Calculated properties

With optB86b-vdW, we obtain for CaRh2TlGe in I4mm (at 5 GPa) a N(E) within ~0.2 eV of E<sub>F</sub> of 0.400 states/eV per atom.
With BEEF-vdW, we obtain for WGe<sub>2</sub> in I4/mmm, tetragonal (+1.5% strain applied along the [100] axis) a N(E) within ~0.2 eV of E<sub>F</sub> of 0.301 states/eV per atom, an avg. Fermi velocity v<sub>F</sub> of 4.404 10⁵ m/s, a strain energy of 2.738 meV/atom and an applied uniaxial stress (σ > 0 for tension) of 3.836 GPa.
With DFT-LDA, we obtain for AlTiSr<sub>2</sub>O<sub>6</sub> in Fm-3m, cubic (at the lattice parameters of Sr<sub>2</sub>ZrAlO<sub>6</sub>) a N(E) within ~0.2 eV of E<sub>F</sub> of 0.451 states/eV per atom.
Calculations on SnZn<sub>6</sub>Nb in P4/mmm, tetragonal (at the lattice parameters of NbPd<sub>6</sub>Sn) with WC yield a N(E) within ~0.2 eV of E<sub>F</sub> of 0.362 states/eV per atom.
Measurements on unstrained Ni (fcc, Fm-3m) find an ordered moment of 0.6 μB (for Ni, 0 K, neutron diffraction). With HSE12, we obtain for hexagonal close-packed Ni (+3% [1-100]/[11-20] shear strain) a N(E) within ~0.2 eV of E<sub>F</sub> of 0.274 states/eV per atom, a degree of spin polarisation around E<sub>F</sub> of -19.70 %, a largest local magnetic moment (spin contribution) of 1.008 Bohr magnetons, a strain energy of 1.369 meV/atom and a shear stress σ<sub>s</sub> of 0.771 GPa.
With mBEEF, we obtain for SnTaSi<sub>2</sub>CGe<sub>3</sub> in Cm, monoclinic a N(E) within ~0.2 eV of E<sub>F</sub> of 0.302 states/eV per atom.
With r²SCAN, we obtain for Mo<sub>2</sub>CSi in P6<sub>3</sub>/mmc, hexagonal a N(E) within ~0.2 eV of E<sub>F</sub> of 0.572 states/eV per atom.
With HSE, we obtain for ErSF in P4/nmm (remark: not the ground state) a N(E) within ~0.2 eV of E<sub>F</sub> of 1.065 states/eV per atom, a degree of spin polarisation around E<sub>F</sub> of -97.15 % and a largest local magnetic moment (spin contribution) of 2.858 Bohr magnetons.
With MGGAC, we obtain for VHf<sub>2</sub>Se<sub>4</sub>Te<sub>2</sub> in P3m1, trigonal (at the lattice parameters of Hf<sub>2</sub>SnSe<sub>4</sub>Te<sub>2</sub>) a N(E) within ~0.2 eV of E<sub>F</sub> of 0.264 states/eV per atom, a degree of spin polarisation around E<sub>F</sub> of 63.76 % and a largest local magnetic moment (spin contribution) of 1.775 Bohr magnetons.
With SOGGA, we obtain for ordered ScSe<sub>0.5</sub>S<sub>0.5</sub> in R-3m, rhombohedral a N(E) within ~0.2 eV of E<sub>F</sub> of 0.481 states/eV per atom and an avg. Fermi velocity v<sub>F</sub> of 4.333 10⁵ m/s.
Calculations on hcp Ru in P6<sub>3</sub>/mmc, hexagonal (+3% strain applied along the [11-20] axis) with GGA-PBEsol yield a N(E) within ~0.2 eV of E<sub>F</sub> of 0.798 states/eV per atom, an avg. Fermi velocity v<sub>F</sub> of 6.493 10⁵ m/s, a strain energy of 18.29 meV/atom and an applied uniaxial stress (σ > 0 for tension) of 14.05 GPa.
With r²SCAN, we obtain for PdRuP in P4/nmm, tetragonal a N(E) within ~0.2 eV of E<sub>F</sub> of 0.631 states/eV per atom, a ħω_p (directional average) of 4.413 eV, a bare in-plane plasma frequency ω<sub>p</sub>,ab of 4.583 eV, an intraband plasma energy for polarisation parallel to the c axis of 4.051 eV, a ρ<sub>0λ</sub> averaged over transport directions of 11.53 10⁻¹⁶ Ω m² and a ρλ perpendicular to the c-axis of 11.33 10⁻¹⁶ Ω m².
Calculations on In<sub>5</sub>N<sub>2</sub>PSbAs in Cm, monoclinic with GGA-PBEsol yield a N(E) within ~0.2 eV of E<sub>F</sub> of 0.143 states/eV per atom.
Calculations on Nb<sub>2</sub>ScB<sub>4</sub> in Immm, orthorhombic with BEEF-vdW yield a N(E) within ~0.2 eV of E<sub>F</sub> of 0.232 states/eV per atom.
Calculations on In8SnPb in C2/m (-1.6% biaxial strain in the (010) plane) with GGA-PBEsol yield a N(E) within ~0.2 eV of E<sub>F</sub> of 0.448 states/eV per atom and a direction-averaged in-plane stress σ<sub>ip</sub> (positive for tension) of -0.778 GPa.
With rSCAN, we obtain for BiNi<sub>2</sub>LaC in Cmcm, orthorhombic a N(E) within ~0.2 eV of E<sub>F</sub> of 0.691 states/eV per atom.
Calculations on CrPd3 in Pm-3m (on the lattice of CrRh3) with rVV10+SOC yield a N(E) within ~0.2 eV of E<sub>F</sub> of 1.157 states/eV per atom, a largest local magnetic moment (spin contribution) of 2.558 Bohr magnetons and a max. abs. orbital moment on a single atom of 0.022 Bohr magnetons.
With HSE, we obtain for cubic Laves phase Cr<sub>2</sub>Ta (-1% strain applied along the [111] axis) a N(E) within ~0.2 eV of E<sub>F</sub> of 0.527 states/eV per atom, a strain energy of 1.080 meV/atom and an applied uniaxial stress (σ > 0 for tension) of -2.677 GPa.
Calculations on MgZn4Se5 in R-3m with optB86b-vdW+U yield a N(E) within ~0.2 eV of E<sub>F</sub> of 0.228 states/eV per atom.
Calculations on Zr<sub>3</sub>C<sub>2</sub> in R-3m, rhombohedral with r2SCAN+rVV10 yield a N(E) within ~0.2 eV of E<sub>F</sub> of 0.424 states/eV per atom.
Calculations on CaMgSn in P4/nmm with DFT-LDA yield a N(E) within ~0.2 eV of E<sub>F</sub> of 0.194 states/eV per atom.
With HSE, we obtain for Ti5Si in Cmmm a N(E) within ~0.2 eV of E<sub>F</sub> of 0.504 states/eV per atom.
With GGA-PBEsol, we obtain for TiCu2Al in Fm-3m (+3% uniaxial strain along [110]) a N(E) within ~0.2 eV of E<sub>F</sub> of 0.431 states/eV per atom, an avg. Fermi velocity v<sub>F</sub> of 4.822 10⁵ m/s, a strain energy of 5.861 meV/atom and an applied uniaxial stress (σ > 0 for tension) of 5.149 GPa.
Experimentally, MnAu4 (I4/m) has an ordered moment of 4.15 μB (for Mn). With r²SCAN, we obtain for MnAu4 in I4/m a N(E) within ~0.2 eV of E<sub>F</sub> of 0.288 states/eV per atom, a degree of spin polarisation around E<sub>F</sub> of -6.40 % and a largest local magnetic moment (spin contribution) of 4.359 Bohr magnetons.